Compound & Space group & Case & measured & Theory & Remark & Result \\
\hline
BGa$_3$P$_4$ & P$\bar{4}$m2 & P-4m2 order & - & mTASK & - & calculated electronic band gap 1.43 eV \\
silicon tetrachloride & I$\bar{4}$3m & at 1.5 GPa & - & TASK & - & onset energy of strong light absorption (abs. coeff. 10/μm) 8.145 eV; reflectivity R(λ = 589 nm) 5.039 %; n(589 nm) 1.579; Im(ñ) at 589 nm 0.000; n(193 nm) 1.753; Im(ñ) at 193 nm 0.000 \\
Co$_5$Ir & C2/m & - & - & r2SCAN meta-GGA & - & mean density of states in a window of roughly ±0.2 eV centred on E$_F$ 0.897 states/eV per atom; spin polarisation in the vicinity of the Fermi level -59.93 %; max. atomic spin moment m$_s$ 1.924 μB \\
Al$_2$GaMgZn & I4mm & - & - & r²SCAN+SOC & - & enthalpy of formation -0.06 eV/atom \\
Nb6WSi & Pm-3 & on the lattice of V6WSi & - & HSE06 hybrid DFT & - & ν$_H$ 0.358; longitudinal sound velocity v$_l$ (polycrystalline) 7.502 km s⁻¹; speed of sound (shear waves, polycrystal) 3.533 km s⁻¹; elastic-constant Debye temperature T$_D$ 499.5 K \\
cinnabar cadmium telluride & - & - & CdTe (cubic, F-43m): density = 5.86 g/cm³ & DFT (PBEsol) & - & lattice parameter a 4.513 angstrom; c-axis lattice parameter 10.22 angstrom; calculated density 6.632 g/cm^3; ⟨d$_{NN}$⟩ 2.825 angstrom; shortest bond length from Cd to its first coordination sphere 2.825 angstrom; largest Cd–ligand distance in the first coordination shell 2.830 angstrom \\
SbSeTeTl & R3m & - & - & PET-OMAD-S (machine-learned potential) & - & lowest optical-branch frequency at the BZ center (negative for an imaginary mode) 49.65 cm-1 \\
Au$_4$Cd$_3$Mn & I4/mmm & on the lattice of MnAu4Zn3 & - & WC & - & mean density of states in a window of roughly ±0.2 eV centred on E$_F$ 0.266 states/eV per atom; spin polarisation in the vicinity of the Fermi level -5.03 %; max. atomic spin moment m$_s$ 3.691 μB \\
CrNi$_6$Y & P4/mmm & - & - & DFT-LDA & - & bulk elastic modulus 191 GPa \\
Ba$_2$LuO$_6$W & P4/mmm & - & - & MVS & - & mean density of states in a window of roughly ±0.2 eV centred on E$_F$ 0.123 states/eV per atom \\
Co$_8$Fe & I4/mmm & -1% uniaxial strain along [110] & - & DFT (PBEsol) & - & V/N 10.5 Å³/atom \\
Fe$_3$PtZr$_8$ & C222 & - & - & DFT-LDA & - & mean density of states in a window of roughly ±0.4 eV centred on E$_F$ 1.108 states/eV per atom \\
HfFeNi6 & P4/mmm & +2% uniaxial strain along [001], other dimensions held & - & DFT (PBEsol) & - & net spin moment 0.60 μB per atom \\
S$_{12}$Se$_4$TaVW$_6$ & Imm2 & - & - & HSE06+D3(BJ) & - & max. atomic spin moment m$_s$ 1.601 μB \\
Mg$_7$Sn & P$\bar{6}$m2 & - & - & DFT-LDA & - & calculated electronic band gap 0.00 eV \\
TaNbB4 & P6/mmm & - & - & DFT (PBEsol) & doubtful & mean density of states in a window of roughly ±0.4 eV centred on E$_F$ 0.312 states/eV per atom \\
CoGe$_3$Hf$_2$Pd$_3$ & Amm2 & - & - & SevenNet-l3i5 (machine-learned potential) & doubtful: it relaxed to a cell whose proportions differ from the given one's by over 8% & V/N 16.2 Å³/atom \\
BiH$_2$LuO$_2$S$_2$ & Pm & on the lattice of YLuH2O2S2 & - & HSE06 hybrid DFT & - & calculated smallest direct gap 2.911 eV \\
W2Se3Te & P-6m2 & - & - & SCAN+rVV10 & doubtful: it includes the strain energy of another functional's geometry & enthalpy of formation -0.37 eV/atom \\
CsMg2Cd2As3 & Pmmm & - & - & DFT (PBEsol) & - & direction-averaged hole mass m$_h$ (harmonic mean) 0.196 m_0; Voigt–Reuss–Hill shear modulus 18.71 GPa; polycrystalline Young's modulus (Hill) 46.47 GPa; relative energy E$_{rel}$ (reference: P$\bar{4}$m2 structure) 0.17 meV atom⁻¹; ν$_H$ 0.242 \\
CaGa$_3$Ni$_4$ & R$\bar{3}$m & - & - & r2SCAN meta-GGA & - & calculated density 6.828 g/cm^3; ⟨d$_{NN}$⟩ 2.434 angstrom; lattice parameter a 4.027 angstrom; c-axis lattice parameter 25.14 angstrom; mean bond length between the Ca site and its 14 nearest neighbours 3.168 angstrom \\
SnBiTe3 & P21/m & - & - & HSE06 hybrid DFT & - & mean density of states in a window of roughly ±0.2 eV centred on E$_F$ 0.320 states/eV per atom \\
chalcopyrite CuGaS2 & I-42d & - & band gap = 2.43 eV & HSE06 hybrid DFT & - & calculated smallest direct gap 2.198 eV \\
Ba$_2$O$_6$SnTi & P4/mmm & +5.4% shear strain between [001] and [110] & - & PBEsol+U & doubtful & direction-averaged hole mass m$_h$ (harmonic mean) 1.103 m_0 \\